Calculated properties

HSEsol run on tetragonal AgKSe(100) [P4/nmm], 4.4 Å thick layer finished: CBM depth below vacuum = 1.71 eV
PBEsol run on GdNbO4 [C2/c], (110) surface, 9.6 Å film finished: CBM depth below vacuum = 2.39 eV